Calculated properties

crystal	space group	system	method	remark	result
β-Ga$_{2}$O$_{3}$	-	H–Ge complex ($\mathrm{H_{i}}$–$\mathrm{Ge_{Ga}}$), 0 charge state, on the gallium site with 4 oxygen neighbors between 1.84 and 1.87 Å	r2SCAN	such values missed their lab check	initial-state O 1s binding-energy shift from the perfect crystal (one atom 1.9 Å from the defect's centre, the lower in value of 2 sorts there) 0.03 eV; initial-state O 1s binding-energy shift from the perfect crystal (mean over 2 atoms 1.9 Å from the defect's centre, the higher in value of 2 sorts there) 0.10 eV; initial-state O 1s binding-energy shift from the perfect crystal (one atom 2.6 Å from the defect's centre, the lower in value of 2 sorts there) -0.09 eV; initial-state O 1s binding-energy shift from the perfect crystal (one atom 2.6 Å from the defect's centre, the higher in value of 2 sorts there) 0.35 eV; initial-state O 1s binding-energy shift from the perfect crystal (one atom 2.8 Å from the defect's centre, the lower in value of 2 sorts there) -0.17 eV; initial-state O 1s binding-energy shift from the perfect crystal (one atom 2.8 Å from the defect's centre, the higher in value of 2 sorts there) -0.08 eV
α-Al$_{2}$O$_{3}$	R$\bar{3}$c, no. 167	F–Cl complex ($\mathrm{F_{O}}$–$\mathrm{Cl_{O}}$), in the q = -2 charge state	r2SCAN	such values missed their lab check	initial-state O 1s binding-energy shift from the perfect crystal (one atom 3.3 Å from the defect's centre) -1.96 eV; initial-state O 1s binding-energy shift from the perfect crystal (one atom 3.6 Å from the defect's centre) -1.37 eV
monoclinic HfO$_{2}$	-	F–Y complex ($\mathrm{F_{i}}$–$\mathrm{Y_{Hf}}$), in the q = -2 charge state	r2SCAN	such values missed their lab check	initial-state O 1s binding-energy shift from the perfect crystal (one atom 1.9 Å from the defect's centre) -1.09 eV; initial-state O 1s binding-energy shift from the perfect crystal (one atom 2.0 Å from the defect's centre) -0.89 eV; initial-state O 1s binding-energy shift from the perfect crystal (one atom 2.5 Å from the defect's centre) -0.56 eV; initial-state O 1s binding-energy shift from the perfect crystal (one atom 2.7 Å from the defect's centre) -0.64 eV; initial-state O 1s binding-energy shift from the perfect crystal (mean over 2 atoms 3.0 Å from the defect's centre, the lower in value of 2 sorts there) -0.59 eV; initial-state O 1s binding-energy shift from the perfect crystal (one atom 3.0 Å from the defect's centre, the higher in value of 2 sorts there) -0.29 eV
monoclinic ZrO2	P21/c	Ge on Zr's site next to Sc on Zr's site, charge -1	r2SCAN	such values missed their lab check	initial-state O 1s binding-energy shift from the perfect crystal (one atom 3.0 Å from the defect's centre, the lower in value of 2 sorts there) -0.35 eV; initial-state O 1s binding-energy shift from the perfect crystal (one atom 3.0 Å from the defect's centre, the higher in value of 2 sorts there) 0.09 eV; initial-state O 1s binding-energy shift from the perfect crystal (one atom 3.3 Å from the defect's centre) -0.81 eV; initial-state O 1s binding-energy shift from the perfect crystal (one atom 3.7 Å from the defect's centre) 0.00 eV; initial-state O 1s binding-energy shift from the perfect crystal (one atom 3.8 Å from the defect's centre) 0.08 eV; initial-state O 1s binding-energy shift from the perfect crystal (one atom 3.9 Å from the defect's centre) -0.37 eV
cubic Y$_{2}$O$_{3}$	-	Ge–Al complex ($\mathrm{Ge_{Y}}$–$\mathrm{Al_{Y}}$), q = +1, Y sites with Y–O = 2.28 Å (×6) and Y–O = 2.25–2.33 Å (×6), respectively	r2SCAN	such values missed their lab check	initial-state O 1s binding-energy shift from the perfect crystal (one atom 3.4 Å from the defect's centre) -0.21 eV; initial-state O 1s binding-energy shift from the perfect crystal (one atom 3.5 Å from the defect's centre) 0.12 eV; initial-state O 1s binding-energy shift from the perfect crystal (one atom 3.7 Å from the defect's centre) 0.26 eV; initial-state O 1s binding-energy shift from the perfect crystal (one atom 3.8 Å from the defect's centre) 1.16 eV
zircon (ZrSiO$_{4}$)	-	Y–F complex ($\mathrm{Y_{Zr}}$–$\mathrm{F_{O}}$), in the q = 0 charge state	r2SCAN	such values missed their lab check	initial-state O 1s binding-energy shift from the perfect crystal (mean over 2 atoms 3.3 Å from the defect's centre, the higher in value of 2 sorts there) 0.15 eV; initial-state O 1s binding-energy shift from the perfect crystal (mean over 2 atoms 3.5 Å from the defect's centre, the lower in value of 2 sorts there) 0.29 eV; initial-state O 1s binding-energy shift from the perfect crystal (one atom 3.5 Å from the defect's centre, the higher in value of 2 sorts there) 0.40 eV